DFT results

amorphous SiO2 with 4.1 OH/nm², bis(ethylcyclopentadienyl)ruthenium adsorbed on a full inhibitor layer of butyl(dimethylamino)dimethylsilane (bound by SiMe2(nBu)(NMe2) + H* → SiC6H15* + C2H7N; 2.1 per nm²), less one molecule per cell,, 1.45 nm² surface unit cell, gas-phase pressure of 10 Pa / transition-state theory on HSE06-D3(BJ)//r2SCAN+rVV10 (remark: not checked against measurements; one patch of a glass that a learned potential made; the slab has a lower form; with estimated vibrations) / log10 of the equilibrium fractional coverage by the intact molecule, ignoring reactions (250 °C): -4.0
bare Ru(0001), tricarbonyl(trimethylenemethane)ruthenium adsorbed on a full inhibitor layer of bis(dimethylamino)dimethylsilane (bound by SiMe2(NMe2)2 → SiC6H17N2* + ½ H2; 1.9 per nm²), 1.57 nm² cell, gas at 10 Pa / transition-state theory on r2SCAN+rVV10 (remark: not checked against measurements; with estimated vibrations) / log10 of the equilibrium fractional coverage by the intact molecule, ignoring reactions (250 °C): -9.6
clean Mo(110) surface, MoCl5 adsorbed on a full inhibitor layer of HCOOH (bound by HCOOH → CHO2* + ½ H2; 7.2 per nm²), 1.54 nm² surface unit cell, gas-phase pressure of 10 Pa / transition-state theory on optB88-vdW//r2SCAN+rVV10 (remark: not checked against measurements; each molecule is taken to wait as the bound ion; the adsorbed precursor is ionized, so this holds only at about one per cell; with estimated vibrations) / log10 of the equilibrium fractional coverage by the intact molecule, ignoring reactions (400 °C): -1.7
amorphous Al2O3 with 7.2 OH/nm², MoO2Cl2 adsorbed on a full inhibitor layer of ethanethiol (bound by EtSH + OH* → C2H5S* + H2O; 4.5 per nm²), 1.11 nm² surface unit cell, gas-phase pressure of 10 Pa / transition-state theory on HSE06-D3(BJ)//r2SCAN+rVV10 (remark: not checked against measurements; one patch of a glass that a learned potential made; the slab has a lower form; with estimated vibrations) / log10 of the equilibrium fractional coverage by the intact molecule, ignoring reactions (400 °C): -6.8
Cu2O(100) with bridging OH at an areal density of 5.6/nm², standing in for copper's native oxide, HfCl4 adsorbed on a full inhibitor layer of butanethiol (bound by BuSH + OH* → C4H9S* + H2O; 5.6 per nm²), 1.43 nm² surface unit cell, gas-phase pressure of 10 Pa / transition-state theory on r2SCAN+rVV10 (remark: not checked against measurements; with estimated vibrations) / log10 of the equilibrium fractional coverage by the intact molecule, ignoring reactions (250 °C): -10.3
amorphous HfO2 with 6.7 OH/nm², dimethylbis(methylcyclopentadienyl)hafnium adsorbed on a full inhibitor layer of acetic acid (bound by AcOH + OH* → C2H3O2* + H2O; 6.7 per nm²), less one molecule per cell,, 1.19 nm² surface unit cell, gas-phase pressure of 10 Pa / transition-state theory on optB88-vdW//r2SCAN+rVV10 (remark: not checked against measurements; one patch of a glass that a learned potential made; with estimated vibrations) / log10 of the equilibrium fractional coverage by the intact molecule, ignoring reactions (250 °C): -5.3
clean W(110) surface, tetrakis(dimethylamido)hafnium adsorbed on a full inhibitor layer of bis(dimethylamino)dimethylsilane (bound by SiMe2(NMe2)2 → SiC4H12N* + C2H6N*; 1.3 per nm²), 1.48 nm² surface unit cell, gas-phase pressure of 10 Pa / transition-state theory on rev-vdW-DF2//r2SCAN+rVV10 (remark: not checked against measurements; with estimated vibrations) / log10 of the equilibrium fractional coverage by the intact molecule, ignoring reactions (250 °C): -9.9
amorphous TiO2 with 4.1 OH/nm², bis(ethylcyclopentadienyl)ruthenium adsorbed on a full inhibitor layer of bis(dimethylamino)dimethylsilane (bound by SiMe2(NMe2)2 + H* → SiC4H12N* + C2H7N; 2.0 per nm²), 1.46 nm² surface unit cell, gas-phase pressure of 10 Pa / transition-state theory on r2SCAN+rVV10 (remark: not checked against measurements; one patch of a glass that a learned potential made; with estimated vibrations) / log10 of the equilibrium fractional coverage by the intact molecule, ignoring reactions (250 °C): -7.3
amorphous Si3N4 surface with 4.3 NH2 nm⁻² and 4.3 NH nm⁻², MoO2Cl2 adsorbed on a full inhibitor layer of benzenethiol (bound by PhSH + NH2* → C6H5S* + NH3; 3.4 per nm²), 1.16 nm² surface unit cell, gas-phase pressure of 10 Pa / transition-state theory on ωB97M-V//r2SCAN+rVV10 (remark: not checked against measurements; one patch of a glass that a learned potential made; the slab has a lower form; with estimated vibrations) / log10 of the equilibrium fractional coverage by the intact molecule, ignoring reactions (400 °C): -8.5
clean Cu(111) surface, tricarbonyl(trimethylenemethane)ruthenium adsorbed on a full inhibitor layer of methanesulfonic acid (bound by MeSO3H → CH3SO3* + ½ H2; 5.4 per nm²), 1.48 nm² surface unit cell, gas-phase pressure of 10 Pa / transition-state theory on optB88-vdW//r2SCAN+rVV10 (remark: not checked against measurements; the reference layer relaxed to a lower form; with estimated vibrations) / log10 of the equilibrium fractional coverage by the intact molecule, ignoring reactions (250 °C): -8.7
clean (100)-oriented TiN surface, HfCl4 adsorbed on a full inhibitor layer of butanal (bound by butanal → C4H7O* + ½ H2; 5.6 per nm²), 1.78 nm² surface unit cell, gas-phase pressure of 10 Pa / transition-state theory on r2SCAN+rVV10 (remark: not checked against measurements; with estimated vibrations) / log10 of the equilibrium fractional coverage by the intact molecule, ignoring reactions (250 °C): -9.6
H/Si0.5Ge0.5(100)-(2×1) (two H per dimer, one on each atom), tricarbonyl(trimethylenemethane)ruthenium adsorbed, 1.22 nm² surface unit cell, gas-phase pressure of 10 Pa / transition-state theory on ωB97M-V//r2SCAN+rVV10 (remark: not checked against measurements; one random arrangement of the alloy) / log10 of the equilibrium fractional coverage by the intact molecule, ignoring reactions (250 °C): -8.7
pristine C54-TiSi2(001), 3-hexyne adsorbed, 1.57 nm² surface unit cell, gas-phase pressure of 10 Pa / transition-state theory on optB88-vdW//r2SCAN+rVV10 (remark: not checked against measurements; the adsorbed molecule has a nearly broken bond; the slab has a lower form) / log10 of the equilibrium fractional coverage by the intact molecule, ignoring reactions (250 °C): 0.0
Si(100)-(2×1) with one Si–OH and one Si–H per dimer and all Si–OH sites along the same edge of the row, (dimethylamino)trimethylsilane adsorbed, 1.18 nm² surface unit cell, gas-phase pressure of 10 Pa / transition-state theory on rev-vdW-DF2//r2SCAN+rVV10 (remark: not checked against measurements) / log10 of the equilibrium fractional coverage by the intact molecule, ignoring reactions (250 °C): -6.6